At the r2SCAN+rVV10 with HSE06 band edges level, the I4/mmm CaO2(001)/F-43m SiGe(110) interface shows a valence offset (film less substrate) of -2.35 eV and a conduction offset (film less substrate) of 1.75 eV.

At the r2SCAN+rVV10 level, the Zr(10-10)/monolayer MoSe2 junction (remark: the sheet didn't stay whole) shows a unrelaxed work of separation of 2.536 J/m², a spacing of 2.129 Å, a work function of the contact of 3.855 eV and a change of vacuum level on adding the sheet of 0.732 eV.

At the r2SCAN with HSE06 band edges level, GaAs(001) contacted by HfRh3 (remark: this method failed its lab check) shows an electron barrier of 0.55 eV and a hole barrier of 0.68 eV.

At the r2SCAN+rVV10 with HSE06 band edges level, Fddd TiGe2(001) on R-3m Bi2Se3(0001) (remark: this method failed a lab check: a barrier's change between two metals on one substrate) shows a hole barrier of 1.24 eV.